DFT results

compound & space group & system & method & remark & surface energy [J/m²] \\
\hline
Li2PtGa (111) surface & F-43m & - & r2SCAN & - & 0.80 \\
Ni23Ge6Te4 (001) surface & Amm2 & without spin polarization & r2SCAN+rVV10 & - & 0.41 \\
HgSi2O4 (301) surface & Imma & - & r2SCAN & may be polar & 1.22 \\
YGaF6 & R-3 & (10-14) surface & r2SCAN+rVV10 & - & 1.04 \\
Na2LiBa4AgTe4F4 (110) surface & P222 & - & r2SCAN+rVV10 & - & 0.69 \\
RhZnSb (311) surface & Fm-3m & - & r2SCAN+rVV10 & - & 1.29 \\
wulfenite (PbMoO4) & I41/a & (001) surface & r2SCAN+U & - & 0.32 \\
K7SrAl8O15N (10-2) surface & P-1 & - & r2SCAN & - & 1.17 \\
ZnAl2O4 spinel & Fd-3m & (100) surface & r2SCAN & - & 1.71 \\
Y5Ir4Ge10 (100) surface & P4/mbm & - & r2SCAN & - & 1.47 \\
K3W2Si2N8 (101) surface & P-4 & - & r2SCAN & - & 0.91 \\
BaPbTi2O6 & I4mm & (001) surface & r2SCAN & may be polar & 0.88 \\
Ca2GaAlO5 (010) surface & Ima2 & - & r2SCAN & - & 1.49 \\
Nb4Pt4In3Ga (021) surface & Pmm2 & - & r2SCAN+rVV10 & - & 1.70 \\
CaAl3C2N (0001) surface & P63/mmc & - & r2SCAN & - & 1.19 \\
OsPt2 & Immm & (010) surface & r2SCAN & - & 2.14 \\
Sr10V6O25 (11-21) surface & P-6 & - & r2SCAN+rVV10 & - & 0.91 \\
SrCoAl4 (11-20) surface & P6/mmm & without spin polarization & r2SCAN & perhaps lowered by a distortion & 0.93 \\
Li2InGaTe4 (110) surface & I-4 & - & r2SCAN+rVV10 & - & 0.43 \\
Zr3PS4 (0001) surface & R-3m & - & PBEsol & - & 0.03 \\
Th3Pt3Sb4 & I-43d & (111) surface & r2SCAN & may be polar & 1.36 \\
Ba8Hf3Ta4O24 (111) surface & Cmmm & - & r2SCAN & perhaps lowered by a distortion & 1.17 \\
cubic Gd2Ge2O7 (331) surface & - & - & r2SCAN & may be polar & 1.43 \\
Hf8N (121) surface & Pnnm & - & r2SCAN & - & 2.28 \\